Formula, Symmetry, Case, Theory, Remark, m_h* (harmonic average over directions) [m_0]
monoclinic C6H2Cl2O4, #14, -2% equibiaxial strain in (001), r²SCAN, -, 3.442
orthorhombic SnGeO3, #63, -, GGA-PBEsol, doubtful, 0.497
tetragonal ordered Al0.8Ga0.2Sb, #82, -, PBEsol+D3, -, 0.155
tetragonal ordered Cd0.4Zn0.6Te, #119, -, revTPSS, -, 0.200